an isolated pair of neutral Ga and Bi atoms, lowest electronic state found, relative to the separate atoms / scalar-relativistic Hartree-Fock (remark: not checked against measurements; lacks spin-orbit coupling, which matters here) / potential energy of interaction with the atoms 1.1 Å apart 137.7 eV / potential energy of interaction with the atoms 1.2 Å apart 87.97 eV / potential energy of interaction with the atoms 1.3 Å apart 57.17 eV / potential energy of interaction with the atoms 1.4 Å apart 37.70 eV / potential energy of interaction with the atoms 1.5 Å apart 25.14 eV / potential energy of interaction with the atoms 1.6 Å apart 16.90 eV
an isolated pair of neutral V and Tc atoms, lowest electronic state found, relative to the separate atoms / scalar-relativistic CCSD(T) (remark: not checked against measurements; less sure, as one determinant describes the pair poorly) / potential energy of interaction with the atoms 1.2 Å apart 28.17 eV / potential energy of interaction with the atoms 1.3 Å apart 13.27 eV / potential energy of interaction with the atoms 1.4 Å apart 4.623 eV / potential energy of interaction with the atoms 1.5 Å apart -0.152 eV / potential energy of interaction with the atoms 1.6 Å apart -2.461 eV
V + Tl system (two neutral atoms in free space), lowest electronic state found, relative to the separated-atom limit / scalar-relativistic Hartree-Fock (remark: not checked against measurements; lacks spin-orbit coupling, which matters here) / potential energy of interaction with the atoms 1 Å apart 186.1 eV / potential energy of interaction with the atoms 1.1 Å apart 124.3 eV / potential energy of interaction with the atoms 1.2 Å apart 84.80 eV / potential energy of interaction with the atoms 1.3 Å apart 58.05 eV / potential energy of interaction with the atoms 1.4 Å apart 40.12 eV / potential energy of interaction with the atoms 1.5 Å apart 27.95 eV
F + Mn system (two neutral atoms in free space), lowest electronic state found, relative to the separated-atom limit / scalar-relativistic LDA (remark: not checked against measurements) / potential energy of interaction with the atoms 0.4 Å apart 925.8 eV / potential energy of interaction with the atoms 0.45 Å apart 647.0 eV / potential energy of interaction with the atoms 0.5 Å apart 455.2 eV / potential energy of interaction with the atoms 0.6 Å apart 235.4 eV / potential energy of interaction with the atoms 0.7 Å apart 129.7 eV / potential energy of interaction with the atoms 0.8 Å apart 75.60 eV
Rh + Ag system (two neutral atoms in free space), lowest electronic state found, relative to the separated-atom limit / scalar-relativistic CCSD(T) (remark: not checked against measurements) / potential energy of interaction with the atoms 1.6 Å apart 14.67 eV / potential energy of interaction with the atoms 1.8 Å apart 5.322 eV / potential energy of interaction with the atoms 2 Å apart 0.929 eV / potential energy of interaction with the atoms 2.2 Å apart -0.948 eV / potential energy of interaction with the atoms 2.4 Å apart -1.590 eV
Na + Rb system (two neutral atoms in free space), lowest electronic state found, relative to the separated-atom limit / scalar-relativistic Hartree-Fock (remark: not checked against measurements) / potential energy of interaction with the atoms 1.1 Å apart 58.66 eV / potential energy of interaction with the atoms 1.2 Å apart 42.32 eV / potential energy of interaction with the atoms 1.3 Å apart 30.54 eV / potential energy of interaction with the atoms 1.4 Å apart 21.97 eV / potential energy of interaction with the atoms 1.5 Å apart 15.81 eV / potential energy of interaction with the atoms 1.6 Å apart 11.44 eV
an isolated pair of neutral Se and Hg atoms, lowest electronic state found, relative to the separate atoms / scalar-relativistic LDA (remark: not checked against measurements) / potential energy of interaction with the atoms 0.35 Å apart 9307.1 eV / potential energy of interaction with the atoms 0.4 Å apart 6416.4 eV / potential energy of interaction with the atoms 0.45 Å apart 4528.7 eV / potential energy of interaction with the atoms 0.5 Å apart 3224.2 eV / potential energy of interaction with the atoms 0.6 Å apart 1708.1 eV / potential energy of interaction with the atoms 0.7 Å apart 979.2 eV
an isolated pair of neutral Se and Br atoms, lowest electronic state found, relative to the separate atoms / scalar-relativistic PBE0 (remark: not checked against measurements) / potential energy of interaction with the atoms 2.2 Å apart -2.514 eV